Compound	Symmetry	Case	Theory	Remark	Result
GaN	R3m	ε_biax = +1.6% in the (0001) plane	r²SCAN+D4	-	energy difference ΔE with respect to the unstrained lattice 8.123 meV atom⁻¹; average in-plane stress (tensile positive) 7.034 GPa
Li	Im-3m	-1.2% uniaxial strain parallel to [001]	MEAM (force field)	-	energy difference ΔE with respect to the unstrained lattice 0.720 meV atom⁻¹; uniaxial stress (+ tensile, − compressive) -0.579 GPa
O₂Ti-II	Pbcn	[001], [100] shear strain component = +5.4%	mBEEF	-	energy difference ΔE with respect to the unstrained lattice 13.01 meV atom⁻¹; shear stress component 7.415 GPa
CdSSeZn	P3m1	(0001)-plane biaxial strain: -2.4%, cell clamped out of plane	Stillinger-Weber (force field)	-	energy difference ΔE with respect to the unstrained lattice 13.78 meV atom⁻¹; average in-plane stress (tensile positive) -3.973 GPa
F₅InSn	Immm	ε_biax = +0.75% in the (001) plane	PBEsol	-	energy difference ΔE with respect to the unstrained lattice 0.684 meV atom⁻¹; average in-plane stress (tensile positive) 0.701 GPa
cubic O₂Zn	-	(001)-plane biaxial strain: +3%, cell clamped out of plane	PBEsol	-	energy difference ΔE with respect to the unstrained lattice 17.35 meV atom⁻¹; average in-plane stress (tensile positive) 8.795 GPa
CdCuGaS₃	Cm	ε_biax = +3% in the (001) plane	PBEsol	-	energy difference ΔE with respect to the unstrained lattice 10.55 meV atom⁻¹; average in-plane stress (tensile positive) 2.744 GPa
rock-salt InP	Fm-3m	+1% biaxial strain in the (110) plane	CHGNet 0.3.0 (machine-learned potential)	-	energy difference ΔE with respect to the unstrained lattice 1.403 meV atom⁻¹; average in-plane stress (tensile positive) 1.078 GPa
Cd2Sn2As2BiSb	C2	+2.4% uniaxial strain along [100], other dimensions held	HSE06	-	energy difference ΔE with respect to the unstrained lattice 4.082 meV atom⁻¹; uniaxial stress (+ tensile, − compressive) 1.675 GPa
C₇Ge₅Ti₂	R3m	ε_biax = -1.2% in the (0001) plane	r²SCAN+D3(BJ)-ATM	-	energy difference ΔE with respect to the unstrained lattice 4.887 meV atom⁻¹; average in-plane stress (tensile positive) -5.458 GPa
Al4NAs3	Amm2	+3% biaxial strain in the (010) plane	GFN1-xTB (tight binding)	doubtful: it relaxed to a cell whose proportions differ from the given one's by over 8%	energy difference ΔE with respect to the unstrained lattice 8.491 meV atom⁻¹; average in-plane stress (tensile positive) 2.281 GPa
Al₂Ga₃N₄P	Cm	ε_biax = -2% in the (010) plane	PET-OMat-S (machine-learned potential)	-	energy difference ΔE with respect to the unstrained lattice 9.306 meV atom⁻¹; average in-plane stress (tensile positive) -5.953 GPa